Simulation summary

compound	case	theory	remark	result
amorphous Ga2O3	O atom (bonded to 3 Ga at 1.85 to 1.89 Å), defect-free, quenched sample 6	HSE06 on r2SCAN geometries	such values missed their lab check; a learned potential made the glass	quadrupole coupling C_Q of ¹⁷O 5.58 MHz
amorphous In-Ga-Zn-O (In:Ga:Zn = 5:1:6)	O atom (bonded to 1 In, 1 Ga and 2 Zn; 3.16 Å from the defect) at an O vacancy holding one H (charge -1; as H on metal; the missing O was bonded to 1 In, 1 Ga and 2 Zn; nearest metals Ga at 1.5 Å, Zn at 1.9 Å, In at 2.0 Å, Zn at 2.7 Å and Zn at 2.8 Å)	HSE06 on r2SCAN geometries	such values missed their lab check; a learned potential made the glass; it may ionize in a larger cell; metals trap two of the electrons, and in HSE06 such forms are almost never as stable as charge +1	quadrupole coupling C_Q of ¹⁷O -3.38 MHz
a-In-Ga-O (cation ratio In:Ga = 2:1)	O atom (bonded to 4 In; 2.99 Å from the defect) at an O vacancy (charge +2; the missing O was bonded to 2 In and 1 Ga; nearest metals Ga at 1.9 Å, In at 2.5 Å, In at 2.8 Å, In at 3.2 Å and In at 3.6 Å)	LAK on r2SCAN geometries	such values missed their lab check; a learned potential made the glass; includes a lasting rearrangement of the glass	quadrupole coupling C_Q of ¹⁷O -1.52 MHz
amorphous In-Zn oxide (In:Zn = 5:1)	O atom (bonded to 3 In and 1 Zn at 2.06 to 2.23 Å), defect-free, quenched sample 6	HSE06 on r2SCAN geometries	such values missed their lab check; a learned potential made the glass	quadrupole coupling C_Q of ¹⁷O 2.57 MHz
amorphous InGaZnO4 (cooled at 3 K/ps)	O atom (bonded to 3 In and 1 Ga; 3.97 Å from the defect) at interstitial H (charge -1; as H on metal; nearest metals In at 1.8 Å, Zn at 2.5 Å, Ga at 2.9 Å, In at 3.1 Å and Ga at 3.1 Å)	LAK on r2SCAN geometries	such values missed their lab check; a learned potential made the glass; usually not the lowest form at this charge; includes a lasting rearrangement of the glass	quadrupole coupling C_Q of ¹⁷O 2.15 MHz
a-Ga-Zn-O (cation ratio Ga:Zn = 1:5)	O atom (bonded to 1 Ga and 3 Zn; 3.49 Å from the defect) at interstitial H (charge -1; as a hydroxyl; nearest metals Zn at 2.5 Å, Zn at 2.5 Å, Zn at 2.8 Å, Zn at 2.9 Å and Ga at 3.0 Å)	DFT-r2SCAN	such values missed their lab check; a learned potential made the glass; metals trap two of the electrons, and in HSE06 such forms are almost never as stable as charge +1; includes a lasting rearrangement of the glass; the sign means little, as η is near 1	quadrupole coupling C_Q of ¹⁷O -1.69 MHz; field-gradient asymmetry η 0.93
amorphous In-Ga-Zn-O (In:Ga:Zn = 3:1:1)	O atom (bonded to 2 In, 1 Ga and 1 Zn; 2.88 Å from the defect) at an O vacancy (charge +2; the missing O was bonded to 3 In and 1 Zn; nearest metals Zn at 2.1 Å, In at 2.3 Å, In at 2.4 Å, In at 2.6 Å and Ga at 3.8 Å)	DFT-r2SCAN	such values missed their lab check; a learned potential made the glass	quadrupole coupling C_Q of ¹⁷O 3.41 MHz; field-gradient asymmetry η 0.86
a-Ga-Zn-O (cation ratio Ga:Zn = 1:1)	O atom (bonded to 1 Ga and 2 Zn at 1.85 to 1.89 Å), pristine, quenched model 3	DFT-r2SCAN	such values missed their lab check; a learned potential made the glass	quadrupole coupling C_Q of ¹⁷O 3.56 MHz; field-gradient asymmetry η 0.54